First-principles data

1. 180° domain wall of (100) orientation in ZrO2 in its polar orthorhombic Pca2_1 structure, with the tetragonal pattern kept and the polar layers shifted by half a cell, at -2% biaxial strain across the polar axis: HSE06 on r²SCAN+rVV10 geometries (remark: not checked against measurements; the cell's two walls may interact; no true barrier, as the top lies below an end in this method) energy barrier for collective wall migration by one step (O remains in its cation tetrahedron) -5.9 mJ/m²
2. (100) 180° domain wall in tetragonal KNbO3, at -2% biaxial strain across the polar axis: DFT (PBEsol) (remark: not checked against measurements; the path didn't fully converge) DW migration barrier (whole wall, one step) 170.7 mJ/m²
3. (110) 180° domain wall in tetragonal PbTiO3, at -2% biaxial strain across the polar axis: LDA on r²SCAN+rVV10 geometries (remark: not checked against measurements; may not be converged with the cell's length) DW migration barrier (whole wall, one step) 356.0 mJ/m²
4. 180° domain wall of (100) orientation in HfO2 in its polar orthorhombic Pca2_1 structure, with the tetragonal pattern kept and the polar layers shifted by half a cell: r²SCAN+rVV10 (remark: not checked against measurements; the top may be too high, as the path runs back on itself) energy barrier for collective wall migration by one step (O remains in its cation tetrahedron) 7.7 mJ/m²
5. the 180° domain wall on (10-10) in wurtzite CuI, the zigzag inversion boundary IDB*, at -3% biaxial strain across the polar axis: r2SCAN meta-GGA (remark: not checked against measurements; a lower form on the path isn't counted) DW migration barrier (whole wall, one step) 141.5 mJ/m²
6. the 180° domain wall on (100) in tetragonal BaTiO3, at -2% biaxial strain across the polar axis: LDA on r²SCAN+rVV10 geometries (remark: not checked against measurements; may not be converged with the cell's length) DW migration barrier (whole wall, one step) 116.4 mJ/m²